Q: What does DFT-HSE06 give for Hg2CdZnSeS3 (Cm)?
A: The calculated minimum vertical gap between the valence and conduction bands is 1.21 eV.

Experiment gives NaSb (P21/c) a band gap of 0.8 eV (monoclinic, approximate).
Q: What does DFT-HSE06 give for NaSb (P21/c)?
A: The calculated minimum vertical gap between the valence and conduction bands is 1.10 eV.

Q: What does DFT-HSE06 give for Cd4BeS5 (cadmium beryllium sulfide) (#82)?
A: The calculated minimum vertical gap between the valence and conduction bands is 2.60 eV.

Q: What does DFT-HSE06 give for BiMgK3CN2 (#156)?
A: The calculated minimum vertical gap between the valence and conduction bands is 1.14 eV.

Task: estimate the DFT-HSE06 result for Ba2HfTiO6 (barium hafnium titanium oxide) (#225).
Answer: calculated minimum vertical gap between the valence and conduction bands 4.03 eV, theoretical density 7.34 g/cc and E_hull (compound itself excluded from the hull) 5 meV/atom

Q: What does DFT-HSE06 give for cesium lithium tungstate (CsLiWO4) (#82)?
A: The calculated minimum vertical gap between the valence and conduction bands is 6.21 eV, the calculated band gap in the presence of spin-orbit coupling is 6.20 eV, the theoretical density is 4.39 g/cc and the E_hull (compound itself excluded from the hull) is -35 meV/atom.

Task: estimate the DFT-HSE06 result for KNa4Ca4As4O16F (#87).
Answer: calculated minimum vertical gap between the valence and conduction bands 5.61 eV

Q: What does DFT-r2SCAN give for AlHfTe3 (aluminum hafnium telluride) (#148)?
A: The calculated minimum vertical gap between the valence and conduction bands is 0.85 eV.